First-principles data

ordered PbCd₃Se₂Te₁.₅S₀.₅ in Fmm2; WC; me*: 0.22 mₑ
Al3In9P2Sb10 in Cm; r2SCAN meta-GGA; me*: 0.04 mₑ
alpha-MgCl2 in R-3m; PBEsol+D3; me*: 0.36 mₑ
magnesium selenide in Cm; AM05; me*: 0.20 mₑ
vanadium oxyphosphate in P4/nmm, 2D slab, layer number N = 1; HISS; me*: 2.08 mₑ
InSbSSe₂ in P3m1; HSE06+D3(BJ); me*: 0.17 mₑ
ordered MoSSe₀.₅Te₀.₅ in Cm, 2D slab, layer count 2; rev-vdW-DF2; me*: 0.59 mₑ
MgZn2CdSSeTe2 in P1; r2SCAN meta-GGA; me*: 0.15 mₑ
LaYO₂Te in I4mm; r2SCAN+rVV10; me*: 4.54 mₑ
ordered InTe₀.₅S₀.₅ in R3m; r2SCAN+D3(BJ); me*: 0.13 mₑ
BaTa2Se2S4 in Cm; optB88-vdW; me*: 0.90 mₑ
Sb2ScAlO6 in R3m; DFT (PBEsol); me*: 0.50 mₑ
ZnCd₃Hg₂S₄Se₂ in P1; r2SCAN meta-GGA; me*: 0.08 mₑ
NbSe2Cl2 in P-1; HSE06+D3 (remark: doubtful); me*: 1.22 mₑ
Sn₂NiF₆ in P3̄, 2D slab, layer count 2; HISS; me*: 1.04 mₑ
ordered Cs₀.₅Rb₀.₅KPtTe₂ in C2; AM05 (remark: doubtful); me*: 0.43 mₑ